Calculated properties

crystal, space group, system, method, median free path (heat carriers) [nm], median speed (heat carriers) [km/s], median lifetime (heat carriers) [ps]
AgCr3O8, C2/m, at 300 K, r²SCAN+U, 5.9, 2.3, 3.2